First-principles data

MeOH adsorbed on α-cristobalite SiO2(101) with 4.9 Cl per nm², non-dissociative adsorption, θ = 0.61 nm⁻² | r²SCAN+rVV10 | smallest interatomic distance between non-bonded adsorbate O and surface Si atoms 3.05 Å | largest change in d(C–H) from the free to the adsorbed molecule -0.006 Å | largest change in d(C–O) from the free to the adsorbed molecule 0.004 Å | largest change in d(O–H) from the free to the adsorbed molecule 0.003 Å